crystal	space group	theory	result
Ba2LaSc3O8	P4mm, tetragonal	DFT-PBE	formation energy -3.20 eV per atom
CrO(OH)	R3m	DFT-PBE	largest atomic moment 2.33 μB; magnetisation 0.00 T; lead of parallel spins over the best other order -31 meV per magnetic atom
LuI3	R-3, rhombohedral	DFT-PBE	net magnetic moment 0.00 μB per atom
YOsB2	Pnma	DFT-PBE	net magnetic moment 0.00 μB per atom
U4BN3	R-3m, rhombohedral	DFT-r2SCAN	density 13.72 g/cm³; energy above competing phases 227 meV/atom; cohesive energy 6.32 eV/atom; states at Fermi level 0.98 per eV per atom
Rb3CuCl5	P-1, triclinic	r²SCAN+rVV10	volume 27.4 Å³ per atom
MnCrO3	P-1, triclinic	r²SCAN+rVV10	density 5.24 g/cm³; energy above competing phases 19 meV/atom; cohesive energy 5.44 eV/atom
Li3Sc(BO3)2	P2_1/c, monoclinic	DFT-r2SCAN	net magnetic moment 0.00 μB per atom